According to DD-PBE0 on HSE06 geometries, the Si_C defect in 3C-silicon carbide (3C polytype, charge +1, spin 1/2, about Cs symmetry, nucleus: C with 4 Si at 1.88 to 1.89 Å, 3.12 Å from the atom with the most spin) has an isotropic ¹³C hyperfine coupling a of 3.90 MHz, an axial ¹³C hyperfine coupling b (A∥ = a + 2b) of 4.02 MHz and a net spin on the atom (in its Voronoi cell) of 0.036 electrons.
At the hybrid DFT (HSE06) level, the Co_Si defect in sinoite (disilicon dinitride oxide) (charge 0, spin 5/2, about C1 symmetry, nucleus: O with 1 Si at 1.60 Å and 1 Co at 1.78 Å, 1.78 Å from the atom with the most spin) shows a principal ¹⁷O hyperfine value (smallest in size) of -15.3 MHz, a principal ¹⁷O hyperfine value (middle in size) of -19.9 MHz, a principal ¹⁷O hyperfine value (largest in size) of -25.0 MHz and a core-polarization part of the isotropic ¹⁷O hyperfine coupling of 7.48 MHz.
At the rev-vdW-DF2 level, an ordered monolayer of the amine C6H7N (R-NH2 → RNH2*, R = phenyl) on unpassivated (010) face of β-Ga2O3 (1.46 molecules/nm², 1 per cell) (remark: this kind of calculation missed its lab check; such tilts were far too large) shows a tilt of the tails from the surface normal of 55 degrees.
According to DFT (PBEsol), the band of the C-H stretch of CH2 bonded to C and N (the higher in wavenumber of 2 such; one mode per cell) at the reacting site after the step Ge-H* + Hf(NEtMe)4 → Ge-NEtMe* + HfH(NEtMe)3 on Ge(100)-(2×1) with the dangling bond of each dimer atom saturated by H (computational cell 1.3 nm² in area) (remark: not checked against measurements; the product may have lower forms) has an infrared intensity (per cell, field normal to the surface) of 3.2 km/mol.
According to binary-encounter-Bethe (BEB) theory on G0W0 levels//ωB97X-D3(BJ), gaseous HfCp(OMe) (name: (cyclopentadienyl)(methoxo)hafnium) (remark: not checked against measurements; spin-contaminated) has a peak total electron-impact ionization cross section of 23.2 Å² and an electron energy at the peak of the ionization cross section of 68 eV.
According to ωB97M-V/SMD//B3LYP-D4, the second intermediate in the aqueous cleavage of the Si-O bond of Si(CH2CH2CF3)(OH)2-OSiH3 (a cluster model of a low-k film or a silane's monolayer) by HF (3 further explicit waters, etchant at 1 mol/L, associative path; at this point: adduct) has a Si-O Wiberg bond order (bond to the leaving group) of 0.32, an intrinsic atomic orbital charge on the central Si of 1.84 e, an intrinsic atomic orbital charge on the leaving O of -0.85 e and a Si-F Wiberg bond order (new bond) of 0.52.
According to rev-vdW-DF2, CHCHCCHCHCC* dissociation to CHCHCCHCH* + C2* on NiAl(100)-Al (remark: not checked against measurements) has a reaction energy (each species adsorbed separately) of -0.25 eV.
According to optB88-vdW//rev-vdW-DF2, AlH(CH3)2 coadsorbed with a pre-existing Cp adlayer (3.0 per nm²) on Al/Sc-terminated Al3Sc(111) (slab area 2.03 × 10⁻¹⁴ cm² per cell) (remark: the same calculation in rev-vdW-DF2 missed its lab check on clean surfaces; the surface itself rearranges; an adsorbed state may be short-lived; may include a further rebuilding of the surface; the clean surface's cell may differ in width) has a change in adsorption energy from the clean surface (positive if weaker) of 0.18 eV.
At the DD-r²SCAN level, Hf on In's site next to a vacancy of Ga in InGaZnO4 (P2/m) (with its cations ordered, on the In site with 6 O neighbours at a mean 2.19 Å, net spin 3 μB at charge +3 and 2 μB at charge +2) (remark: the same atoms are lower as another defect; the spin is unsure; an unsure charge correction; from an extrapolated curve; such barriers missed their lab check, and real ones can be far lower) shows a classical capture barrier from the configuration-coordinate curves (electron capture at charge +3) of 0.47 eV and a classical capture barrier from the configuration-coordinate curves (hole capture at charge +2) of 0.00 eV.
According to DFT (PBEsol), a random distribution of Ga on the Cu sublattice of copper (Fm-3m) (12.0 defects per 100 lattice sites) has a shortest distance from Ga to the nearest Ga of 2.61 Å, a shortest distance from Ga to the nearest Cu of 2.44 Å and a shortest distance from Cu to the nearest Cu of 2.47 Å.
According to r²SCAN+rVV10//rev-vdW-DF2, decomposition of adsorbed RuH2(PF3)4 to adsorbed RuH2(PF3)3 and adsorbed PF3 on Ru(0001) with 7.5 preadsorbed O atoms per nm² (slab area 1.59 × 10⁻¹⁴ cm² per cell) (remark: the same calculation in rev-vdW-DF2 missed its lab check on clean surfaces' barriers; an adsorbed state may be short-lived; it may split as it lands; an earlier saddle may be higher; further bonds break past the saddle) has an activation barrier from the adsorbed reactant of 0.26 eV.
At the hybrid DFT (HSE06) level, interstitial H near the interface of Al2O3 on Al0.25Ga0.75N(0001) (4.6 Å into the amorphous Al2O3 from interface 2, the N face, (000-1), of Al0.25Ga0.75N against Al2O3, bonded to 1 O at charge +1, bonded to 2 Al at charge -1) (remark: one site in one model; its depth differs with its charge; this method missed its lab check) shows a transition level above valence band of Al0.25Ga0.75N (+1/-1) of 3.19 eV, a transition level below conduction band of Al0.25Ga0.75N (+1/-1) of 0.53 eV, a transition level above valence band of amorphous Al2O3 (+1/-1) of 3.85 eV and a transition level below conduction band of amorphous Al2O3 (+1/-1) of 1.59 eV.